DFT results

Calculations on VSi2 (Fddd) with r²SCAN yield a mean phonon frequency (Si) of 321 cm-1.